Calculated properties

formula, space group, case, functional, remark, result
bare Cu(100), -, "Cl atom (bonded to 4 Cu of the surface) of reacted SiCl4 (split into Cl3Si (on Cu) and Cl (on Cu)), coverage 0.99 per nm²", PBEsol ΔSCF on r2SCAN+rVV10 geometries, "its lab check passed, but had no case like this; other products may be lower", "Cl 2p3/2 BE (vs. EF, one-point calibration to experiment) 198.74 eV"
diamond cubic Si, -, "Te–F defect pair (Te_Si–F_i), charge 0, spin 1/2, about C3v symmetry, nucleus: F with 1 Si at 1.72 Å, part of the defect, 6.02 Å from the atom with the most spin", HSE, the cell is far too small for this state; sensitive to the k-mesh; in a test radical the isotropic part was over 25% off the all-electron value, isotropic part of the fluorine-19 hyperfine coupling 26.5 MHz; anisotropic ¹⁹F hyperfine constant b (A∥ = a + 2b) 1.65 MHz
"tetragonal (P42/nmc) HfO2 with La on 3.12% of the cation sites, Y on 3.12% of the cation sites and compensating vacancies on 1.56% of the O sites", -, "stress-free, one quasi-random Hf30LaYO63 cell", LDA, "not checked against measurements; the tetragonal cell is distorted, and is tetragonal only on average", "minimum pseudocubic lattice parameter 5.046 Å; pseudocubic lattice parameter bpc, with apc ≤ bpc ≤ cpc 5.047 Å; long-axis lattice parameter of the pseudocubic cell 5.108 Å"
CHOH* → HCO* + H* on Al/Cu-terminated η2-CuAl(001) (axes b < c < a), -, -, harmonic transition-state theory on RPBE//rev-vdW-DF2, -, "log10 k_fwd (s⁻¹) at 200 °C 7.4; log10 k_fwd (s⁻¹) at 300 °C 8.4; log10 k_fwd (s⁻¹) at 400 °C 9.1; log10 of the reverse rate constant in s⁻¹ at 300 °C, per site at unit coverages 1.6"
beta-Ga2O3, -, "Mg–S defect pair (MgGa–SO), defect charge +3, Ga site with CN = 6 and O site with CN = 3, C1 point symmetry", r²SCAN, -, ⟨d(S–O)⟩ over 2 O neighbors of the defect S 1.604 Å; total magnetic moment (spin contribution) 0 Bohr magnetons
BiSbTe3, P2/m, "Nb at the Sb position (NbSb), chemically ordered alloy, growth conditions giving the lowest formation energy, Δμ(Nb) = -1.37 eV, Δμ(Sb) = -0.12 eV with respect to elemental Nb and Sb", r2SCAN+rVV10 with HSE06 band edges, an unsure finite-size correction; not checked against measurements, "E_f(q = +2, EF = E_VBM) 0.63 eV; E_f(q = +1, EF = E_VBM) 0.83 eV; E_f(q = 0, EF = E_VBM) 1.15 eV; E_f(q = -1, EF = E_VBM) 1.67 eV; midgap formation energy 1.13 eV"
monoclinic ZrO2, P21/c, "Fe on Zr's site, charge -1, 5 unpaired electrons", GGA-PBEsol, -, distance between Fe and its 7th closest O neighbour 2.41 Å; k_stretch(Fe–O) for the 7th nearest O -1.9 eV/Å²
"O vacancy with extra NH, near the a-HfO2/a-SiO2 interface", -, 0.3 angstroms inside the HfO2 (amorphous) from interface 1, r²SCAN, one site in one model; this method missed its lab check, "r(N-H) at charge 0 1.017 Å; harmonic N–H stretching wavenumber in charge state 0 3467 1/cm; anharmonic N-H stretch wavenumber, charge state 0 3305 1/cm; harmonic ω(N-D) at charge state 0 2533 1/cm; anharmonic N-D stretch wavenumber at charge state 0 2447 1/cm"
borophosphosilicate glass with three B and two P to 14 Si (modelled as Si28B6P4O75), -, "reaction Si-O + H2S → Si-SH + H-O of one molecule with one Si-O bond, at one 1.62 Å bond picked as typical, with the attacked Si bonded to 4 O, and the leaving O to 2 Si at an angle of 143° to the bond", r2SCAN on r2SCAN+rVV10 geometries, not checked against measurements; the glass is a bond-switching model, initial-state energy (molecule next to the bond) referenced to the free gas and the bare glass 0.73 eV
polar orthorhombic (Pca21) HfO2 with Sr on 3.12% of the cation sites and Nb on 6.25% of the cation sites, -, "zero pressure, single Hf29Nb2SrO64 SQS realization, uniform (no nucleation or domain walls) switching through the tetragonal phase", LDA, not checked against measurements, "switching barrier Eb 63.2 meV per formula unit; energy of the switched state referenced to the as-built state, dopants staying on the same sites -5.6 meV per formula unit; c-axis spontaneous polarization, half the polarization change on switching 56.9 μC cm⁻²"
aluminum substituting for indium together with added fluorine near the amorphous HfO2/amorphous In2O3 interface, -, 0.3 angstroms inside the In2O3 (amorphous) from interface 1, r²SCAN, one site in one model; its depth differs with its charge; not checked against measurements, "energy required to remove the F atom to a free neutral atom at fixed defect charge 0 2.30 eV; energy gain on capture of a free F atom (positive if bound), Fermi level at the a-In2O3 valence band maximum 2.30 eV"
non-crystalline Ga-Zn oxide of metal composition Ga:Zn = 1:5, -, "O atom (bonded to 2 Ga and 1 Zn; 2.54 Å from the defect) at an O vacancy holding one H (charge -1; as H on metal; the missing O was bonded to 1 Ga and 3 Zn; nearest metals Ga at 1.6 Å, Zn at 1.8 Å, Zn at 2.1 Å, Zn at 2.7 Å and Ga at 3.2 Å)", LAK on r2SCAN geometries, "such values missed their lab check; a learned potential made the glass; metals trap two of the electrons, and in HSE06 such forms are almost never as stable as charge +1", ¹⁷O NMR quadrupolar coupling parameter C_Q 4.35 MHz
HfZrO4, Pc, "N on O's site next to W on Hf's site, an ordered alloy, in its lowest form at each charge", HSE, the supercell may bias an open shell's anisotropy; not checked against measurements, "lowest of the three principal elastic dipole components, charge -1, Fermi level pinned to the VBM (positive = lattice dilation) -3.4 eV; second-largest principal value of the elastic dipole tensor Pij at q = -1 with the Fermi level at the valence band edge (positive sign for expansion) 1.4 eV; largest eigenvalue of the defect force-dipole tensor at charge -1, with the Fermi level at the valence band edge (positive when the defect expands the lattice) 2.3 eV"
gaseous V(OMe)3, -, name: trimethoxovanadium, binary-encounter-Bethe (BEB) theory on G0W0 levels//ωB97X-D3(BJ), not checked against measurements, 50 eV total electron ionisation (EI) cross-section 17.4 Å²; 70 eV total electron ionisation (EI) cross-section 18.8 Å²; 100 eV total electron ionisation (EI) cross-section 18.8 Å²; 200 eV total electron ionisation (EI) cross-section 15.6 Å²; 500 eV total electron ionisation (EI) cross-section 9.52 Å²; 1000 eV total electron ionisation (EI) cross-section 5.86 Å²
ordered Ga0.75Al0.25P, P-43m, "Te at the P position (TeP), ordered alloy", r²SCAN, -, "Q_Bader(Te), q = +1 -0.78 e"
"near-interface Si-O bond (regular, non-defective) in SiO2 on polar-face Al0.25Ga0.75N", -, "1.6 Å into the amorphous SiO2 from interface 1, the metal face, (0001), of Al0.25Ga0.75N against SiO2, total charge 0, reaction: Si-O + H2O → Si-OH + H-O", HISS, one path at one site in one model; the molecule starts bonded to another atom; may include a change elsewhere in the stack; not checked against measurements, energy change from the isolated neutral site and gaseous H2O to the initial state -1.46 eV